DFT results

- PbZn$_{2}$O$_{3}$ [Immm], external pressure of 10 GPa: HSE06 hybrid DFT longest distance from Zn to its first shell of neighbours 2.091 Å, change in volume -6.245 %